Hf2 N4 Ti1 Zr1(11$\bar{2}$0) slab (P3m1), d$_{slab}$ = 7.7 Å / HSE06 / calculated bandgap energy: 0.00 eV